Relaxed structures from a DFT study of Cl2 adsorbed on GaN(0001), with OH on three in four of the top Ga atoms and H2O on the rest

They can include metastable forms and reference structures, such as a clean host or a free molecule. Learned potentials proposed many of the starting structures, and made any amorphous part.

A slab (Cl2Ga48H24N48O12), relaxed in r2SCAN+rVV10 with the first 57 atoms held:
134
Lattice="11.0056 0 0 -5.5028 9.5311 0 0 0 29" pbc="T T F"
H 1.828 0.011 5
H -0.904 1.588 5.001
H 1.827 3.166 5.001
H 7.331 3.188 5
H 4.599 4.765 5.001
H 7.33 6.343 5
H 1.828 6.365 5.001
H -0.904 7.942 5.001
H 1.827 9.52 5.001
N 7.339 0.003 6.021
N 4.586 1.588 5.954
N 10.085 1.588 6.021
N 1.836 3.18 6.021
N 7.339 3.174 6.02
N -0.917 4.766 5.954
N 4.582 4.765 6.021
N -3.667 6.357 6.02
N 1.836 6.351 6.021
N -0.921 7.942 6.021
N 4.586 7.942 5.954
N -3.667 9.528 6.02
Ga 3.708 0.068 6.604
Ga 0.917 1.588 6.64
Ga 6.341 1.589 6.604
Ga 3.708 3.109 6.604
Ga -1.795 3.245 6.604
Ga 0.839 4.766 6.604
Ga 6.42 4.765 6.64
Ga -1.795 6.286 6.604
Ga 3.708 6.422 6.604
Ga 0.917 7.942 6.64
Ga 6.342 7.943 6.604
Ga 3.708 9.463 6.603
N 3.668 0 8.56
N 9.171 0 8.56
N 0.917 1.589 8.56
N 6.42 1.589 8.56
N -1.834 3.177 8.56
N 3.668 3.177 8.56
N 0.917 4.766 8.56
N 6.42 4.766 8.56
N -1.834 6.354 8.56
N 3.668 6.354 8.56
N -4.586 7.943 8.56
N 0.917 7.943 8.56
Ga 1.834 0 9.198
Ga 7.337 0 9.198
Ga -0.917 1.589 9.198
Ga 4.586 1.589 9.198
Ga 1.834 3.177 9.198
Ga 7.337 3.177 9.198
Ga -0.917 4.766 9.198
Ga 4.586 4.766 9.198
Ga -3.668 6.354 9.198
Ga 1.834 6.354 9.198
Ga -0.917 7.943 9.198
Ga 4.586 7.943 9.198
N -0.91 1.601 11.131
N 1.834 3.175 11.143
N 7.335 3.163 11.142
N -0.916 4.77 11.138
N 4.585 4.771 11.139
N 7.335 6.34 11.129
N 1.826 6.36 11.146
N -0.912 7.944 11.15
N 4.588 7.953 11.134
N -3.662 9.527 11.134
N 4.588 1.591 11.156
N 1.824 9.527 11.152
Ga 3.67 -0.001 11.801
Ga 9.172 0.019 11.768
Ga 0.92 1.576 11.781
Ga 6.419 1.583 11.826
Ga -1.834 3.186 11.79
Ga 3.669 3.181 11.782
Ga 0.912 4.766 11.789
Ga 6.425 4.752 11.781
Ga -1.841 6.352 11.788
Ga 3.665 6.369 11.767
Ga -4.577 7.932 11.768
Ga 0.914 7.941 11.825
N 9.188 0.035 13.696
N 0.933 1.567 13.713
N -1.834 3.193 13.724
N 3.665 3.203 13.742
N 6.416 4.734 13.711
N 0.915 4.759 13.738
N -1.857 6.347 13.721
N 3.674 6.389 13.71
N 6.431 7.921 13.7
N 3.668 0.001 13.75
N 6.414 1.571 13.799
N 0.915 7.931 13.793
Ga 1.822 3.167 14.303
Ga 4.595 4.792 14.291
Ga 4.605 7.979 14.269
Ga -0.9 1.618 14.365
Ga 4.566 1.595 14.396
Ga 7.352 3.168 14.406
Ga -0.927 4.771 14.388
Ga 1.849 6.337 14.4
Ga 7.32 6.335 14.379
Ga -0.944 7.929 14.378
Ga -3.671 9.509 14.385
Ga 1.873 9.517 14.407
O -0.606 1.822 16.164
O 4.248 1.836 16.198
O 1.876 2.903 16.222
O 7.602 3.322 16.22
O -0.796 5.083 16.196
O 4.608 5.086 16.198
O 2.205 6.124 16.192
O 6.963 6.222 16.192
O -1.223 7.848 16.206
O 4.694 8.236 16.182
O -3.932 9.367 16.206
O 2.364 9.46 16.18
H 2.734 2.391 16.416
H 3.742 5.552 16.426
H 5.432 5.651 16.384
H 5.56 8.735 16.382
H 3.876 8.777 16.412
H 1.067 2.383 16.478
H 7.402 5.419 16.522
H -1.164 6.904 16.469
H 9.569 1.982 16.632
H -3.3 8.725 16.565
H 6.897 2.917 16.738
H -1.231 4.394 16.71
H 1.466 5.709 16.656
H 4.449 1.08 16.767
H 1.692 9.135 16.794
Cl -0.227 8.877 18.024
Cl 6.163 0.357 19.602

A slab (Cl2Ga48H24N48O12), relaxed in r2SCAN+rVV10 with the first 57 atoms held:
134
Lattice="11.0056 0 0 -5.5028 9.5311 0 0 0 29" pbc="T T F"
H 1.828 0.011 5
H -0.904 1.588 5.001
H 1.827 3.166 5.001
H 7.331 3.188 5
H 4.599 4.765 5.001
H 7.33 6.343 5
H 1.828 6.365 5.001
H -0.904 7.942 5.001
H 1.827 9.52 5.001
N 7.339 0.003 6.021
N 4.586 1.588 5.954
N 10.085 1.588 6.021
N 1.836 3.18 6.021
N 7.339 3.174 6.02
N -0.917 4.766 5.954
N 4.582 4.765 6.021
N -3.667 6.357 6.02
N 1.836 6.351 6.021
N -0.921 7.942 6.021
N 4.586 7.942 5.954
N -3.667 9.528 6.02
Ga 3.708 0.068 6.604
Ga 0.917 1.588 6.64
Ga 6.341 1.589 6.604
Ga 3.708 3.109 6.604
Ga -1.795 3.245 6.604
Ga 0.839 4.766 6.604
Ga 6.42 4.765 6.64
Ga -1.795 6.286 6.604
Ga 3.708 6.422 6.604
Ga 0.917 7.942 6.64
Ga 6.342 7.943 6.604
Ga 3.708 9.463 6.603
N 3.668 0 8.56
N 9.171 0 8.56
N 0.917 1.589 8.56
N 6.42 1.589 8.56
N -1.834 3.177 8.56
N 3.668 3.177 8.56
N 0.917 4.766 8.56
N 6.42 4.766 8.56
N -1.834 6.354 8.56
N 3.668 6.354 8.56
N -4.586 7.943 8.56
N 0.917 7.943 8.56
Ga 1.834 0 9.198
Ga 7.337 0 9.198
Ga -0.917 1.589 9.198
Ga 4.586 1.589 9.198
Ga 1.834 3.177 9.198
Ga 7.337 3.177 9.198
Ga -0.917 4.766 9.198
Ga 4.586 4.766 9.198
Ga -3.668 6.354 9.198
Ga 1.834 6.354 9.198
Ga -0.917 7.943 9.198
Ga 4.586 7.943 9.198
N -0.912 1.6 11.131
N 1.837 3.173 11.144
N 7.336 3.164 11.145
N -0.916 4.776 11.139
N 4.585 4.768 11.145
N 7.338 6.34 11.133
N 1.828 6.358 11.141
N -0.912 7.941 11.144
N 4.584 7.955 11.135
N -3.667 9.524 11.129
N 4.59 1.593 11.157
N 1.822 9.53 11.152
Ga 9.167 0.021 11.772
Ga 0.919 1.575 11.776
Ga 6.419 1.585 11.831
Ga -1.829 3.19 11.787
Ga 3.67 3.178 11.791
Ga 0.914 4.765 11.787
Ga 6.427 4.753 11.784
Ga -1.838 6.357 11.801
Ga 3.664 6.369 11.765
Ga 0.914 7.939 11.819
Ga 6.425 7.931 11.766
Ga -1.836 9.527 11.787
N 9.177 0.04 13.706
N 0.932 1.565 13.706
N -1.822 3.202 13.716
N 6.419 4.734 13.718
N 0.922 4.755 13.731
N -1.855 6.358 13.743
N 3.674 6.388 13.71
N 6.421 7.919 13.697
N -1.845 9.527 13.718
N 6.414 1.579 13.812
N 3.669 3.196 13.768
N 0.917 7.924 13.773
Ga 1.819 3.163 14.31
Ga 4.598 4.796 14.287
Ga 4.596 7.982 14.269
Ga -0.901 1.623 14.356
Ga 4.559 1.574 14.391
Ga 7.37 3.174 14.405
Ga -0.915 4.781 14.4
Ga 1.848 6.335 14.392
Ga 7.318 6.339 14.383
Ga -0.938 7.942 14.393
Ga -3.672 9.505 14.368
Ga 1.856 9.508 14.411
O 4.166 1.53 16.211
O -0.621 1.811 16.166
O 1.778 2.864 16.232
O 7.735 3.375 16.198
O -0.677 5.078 16.193
O 4.58 5.071 16.2
O 2.188 6.083 16.186
O 6.971 6.247 16.198
O -1.038 8.203 16.206
O 4.659 8.236 16.187
O -3.972 9.367 16.188
O 2.268 9.403 16.2
H 0.888 2.413 16.422
H 3.694 5.521 16.416
H 5.378 5.647 16.412
H 5.518 8.747 16.384
H 3.836 8.758 16.429
H 4.198 0.598 16.5
H 2.53 2.254 16.459
H 7.396 5.436 16.524
H 9.589 2.175 16.581
H 1.441 5.635 16.611
H -3.358 8.719 16.564
H -1.303 4.566 16.718
H -0.955 7.359 16.67
H 1.567 9.017 16.737
H 7.079 2.979 16.79
Cl 5.397 2.316 18.18
Cl 6.443 2.961 19.81

A slab (Cl2Ga48H24N48O12), relaxed in r2SCAN+rVV10 with the first 57 atoms held:
134
Lattice="11.0056 0 0 -5.5028 9.5311 0 0 0 29" pbc="T T F"
H 1.828 0.011 5
H -0.904 1.588 5.001
H 1.827 3.166 5.001
H 7.331 3.188 5
H 4.599 4.765 5.001
H 7.33 6.343 5
H 1.828 6.365 5.001
H -0.904 7.942 5.001
H 1.827 9.52 5.001
N 7.339 0.003 6.021
N 4.586 1.588 5.954
N 10.085 1.588 6.021
N 1.836 3.18 6.021
N 7.339 3.174 6.02
N -0.917 4.766 5.954
N 4.582 4.765 6.021
N -3.667 6.357 6.02
N 1.836 6.351 6.021
N -0.921 7.942 6.021
N 4.586 7.942 5.954
N -3.667 9.528 6.02
Ga 3.708 0.068 6.604
Ga 0.917 1.588 6.64
Ga 6.341 1.589 6.604
Ga 3.708 3.109 6.604
Ga -1.795 3.245 6.604
Ga 0.839 4.766 6.604
Ga 6.42 4.765 6.64
Ga -1.795 6.286 6.604
Ga 3.708 6.422 6.604
Ga 0.917 7.942 6.64
Ga 6.342 7.943 6.604
Ga 3.708 9.463 6.603
N 3.668 0 8.56
N 9.171 0 8.56
N 0.917 1.589 8.56
N 6.42 1.589 8.56
N -1.834 3.177 8.56
N 3.668 3.177 8.56
N 0.917 4.766 8.56
N 6.42 4.766 8.56
N -1.834 6.354 8.56
N 3.668 6.354 8.56
N -4.586 7.943 8.56
N 0.917 7.943 8.56
Ga 1.834 0 9.198
Ga 7.337 0 9.198
Ga -0.917 1.589 9.198
Ga 4.586 1.589 9.198
Ga 1.834 3.177 9.198
Ga 7.337 3.177 9.198
Ga -0.917 4.766 9.198
Ga 4.586 4.766 9.198
Ga -3.668 6.354 9.198
Ga 1.834 6.354 9.198
Ga -0.917 7.943 9.198
Ga 4.586 7.943 9.198
N -0.914 1.602 11.133
N 1.836 3.172 11.145
N 7.334 3.164 11.14
N -0.914 4.777 11.141
N 4.587 4.77 11.142
N 7.34 6.342 11.135
N 1.828 6.353 11.143
N -0.913 7.943 11.145
N 4.585 7.954 11.136
N -3.67 9.528 11.135
N 1.826 9.524 11.146
N 4.588 1.591 11.151
Ga 9.168 0.02 11.771
Ga 0.915 1.579 11.785
Ga 6.42 1.579 11.814
Ga -1.834 3.194 11.787
Ga 3.672 3.179 11.784
Ga 0.914 4.762 11.794
Ga 6.428 4.754 11.783
Ga -1.835 6.359 11.804
Ga 3.664 6.368 11.766
Ga -4.58 7.931 11.771
Ga 0.914 7.936 11.816
Ga -1.837 9.529 11.79
N 3.655 0.001 13.725
N 9.179 0.039 13.705
N 0.921 1.572 13.725
N -1.836 3.209 13.715
N 0.923 4.746 13.745
N 6.424 4.737 13.718
N -1.847 6.363 13.748
N 3.676 6.386 13.71
N 6.423 7.918 13.706
N 6.415 1.562 13.778
N 3.676 3.197 13.75
N 0.916 7.918 13.765
Ga 1.831 3.158 14.317
Ga 4.601 4.794 14.286
Ga 4.595 7.98 14.27
Ga -0.913 1.628 14.359
Ga 4.573 1.577 14.374
Ga 7.351 3.159 14.393
Ga -0.923 4.78 14.407
Ga 1.848 6.333 14.395
Ga 7.328 6.337 14.383
Ga -0.932 7.949 14.401
Ga -3.674 9.508 14.371
Ga 1.855 9.503 14.4
O 4.296 1.675 16.206
O -0.817 1.936 16.174
O 2.033 2.85 16.232
O 7.592 3.186 16.209
O -0.799 5.129 16.203
O 4.649 5.068 16.199
O 2.217 6.113 16.185
O 6.987 6.268 16.202
O -0.998 8.204 16.215
O 4.617 8.231 16.19
O 2.229 9.352 16.198
O -3.998 9.454 16.186
H 9.299 2.244 16.443
H 2.931 2.334 16.367
H 3.796 5.54 16.445
H 5.484 5.615 16.394
H 3.768 8.728 16.423
H 5.443 8.759 16.418
H 4.327 0.783 16.588
H 1.312 2.283 16.57
H 7.557 5.596 16.604
H 1.464 5.715 16.642
H -3.389 8.838 16.617
H 6.883 2.747 16.693
H -0.868 4.324 16.73
H -0.968 7.351 16.67
H 1.542 8.873 16.677
Cl -0.429 1.18 18.537
Cl -0.147 0.677 20.482

A slab (Cl2Ga48H24N48O12), relaxed in r2SCAN+rVV10 with the first 57 atoms held:
134
Lattice="11.0056 0 0 -5.5028 9.5311 0 0 0 29" pbc="T T F"
H 1.828 0.011 5
H -0.904 1.588 5.001
H 1.827 3.166 5.001
H 7.331 3.188 5
H 4.599 4.765 5.001
H 7.33 6.343 5
H 1.828 6.365 5.001
H -0.904 7.942 5.001
H 1.827 9.52 5.001
N 7.339 0.003 6.021
N 4.586 1.588 5.954
N 10.085 1.588 6.021
N 1.836 3.18 6.021
N 7.339 3.174 6.02
N -0.917 4.766 5.954
N 4.582 4.765 6.021
N -3.667 6.357 6.02
N 1.836 6.351 6.021
N -0.921 7.942 6.021
N 4.586 7.942 5.954
N -3.667 9.528 6.02
Ga 3.708 0.068 6.604
Ga 0.917 1.588 6.64
Ga 6.341 1.589 6.604
Ga 3.708 3.109 6.604
Ga -1.795 3.245 6.604
Ga 0.839 4.766 6.604
Ga 6.42 4.765 6.64
Ga -1.795 6.286 6.604
Ga 3.708 6.422 6.604
Ga 0.917 7.942 6.64
Ga 6.342 7.943 6.604
Ga 3.708 9.463 6.603
N 3.668 0 8.56
N 9.171 0 8.56
N 0.917 1.589 8.56
N 6.42 1.589 8.56
N -1.834 3.177 8.56
N 3.668 3.177 8.56
N 0.917 4.766 8.56
N 6.42 4.766 8.56
N -1.834 6.354 8.56
N 3.668 6.354 8.56
N -4.586 7.943 8.56
N 0.917 7.943 8.56
Ga 1.834 0 9.198
Ga 7.337 0 9.198
Ga -0.917 1.589 9.198
Ga 4.586 1.589 9.198
Ga 1.834 3.177 9.198
Ga 7.337 3.177 9.198
Ga -0.917 4.766 9.198
Ga 4.586 4.766 9.198
Ga -3.668 6.354 9.198
Ga 1.834 6.354 9.198
Ga -0.917 7.943 9.198
Ga 4.586 7.943 9.198
N -0.912 1.6 11.13
N 1.837 3.173 11.144
N 7.336 3.164 11.145
N -0.915 4.776 11.139
N 4.585 4.768 11.144
N 7.338 6.341 11.132
N 1.829 6.358 11.142
N -0.911 7.941 11.145
N 4.584 7.955 11.135
N -3.667 9.525 11.129
N 7.325 -0.001 11.153
N 4.59 1.592 11.157
Ga 9.167 0.021 11.772
Ga 0.919 1.575 11.778
Ga 6.419 1.586 11.831
Ga -1.828 3.19 11.786
Ga 3.67 3.177 11.791
Ga 0.914 4.765 11.787
Ga 6.427 4.753 11.783
Ga -1.838 6.357 11.8
Ga 3.664 6.368 11.766
Ga 0.915 7.939 11.82
Ga 6.425 7.932 11.765
Ga -1.836 9.527 11.787
N 9.177 0.039 13.706
N 0.932 1.565 13.707
N -1.821 3.201 13.715
N 6.42 4.735 13.716
N 0.923 4.756 13.73
N -1.854 6.358 13.742
N 3.676 6.387 13.711
N 6.421 7.92 13.696
N -1.845 9.526 13.718
N 6.413 1.581 13.815
N 3.668 3.195 13.768
N 0.919 7.923 13.776
Ga 1.818 3.164 14.311
Ga 4.599 4.794 14.287
Ga 4.597 7.981 14.269
Ga -0.901 1.622 14.357
Ga 4.557 1.574 14.392
Ga 7.372 3.178 14.406
Ga -0.914 4.78 14.4
Ga 1.849 6.334 14.395
Ga 7.317 6.34 14.379
Ga -0.936 7.941 14.393
Ga -3.672 9.505 14.37
Ga 1.856 9.51 14.412
O 4.149 1.523 16.21
O -0.618 1.811 16.167
O 1.769 2.873 16.232
O 7.734 3.4 16.196
O -0.676 5.075 16.193
O 4.593 5.057 16.203
O 2.197 6.065 16.185
O 6.969 6.252 16.196
O -1.035 8.205 16.204
O 4.654 8.232 16.187
O -3.973 9.365 16.189
O 2.281 9.415 16.198
H 0.877 2.42 16.421
H 3.706 5.503 16.421
H 5.39 5.64 16.408
H 5.51 8.747 16.385
H 3.829 8.752 16.429
H 4.151 0.584 16.481
H 2.521 2.265 16.464
H 7.397 5.441 16.52
H 9.593 2.169 16.589
H 1.453 5.612 16.609
H -3.373 8.704 16.564
H -1.314 4.576 16.716
H -0.949 7.364 16.672
H 7.091 2.984 16.788
H 1.564 9.101 16.76
Cl 5.553 2.032 18.14
Cl 6.774 2.395 19.741
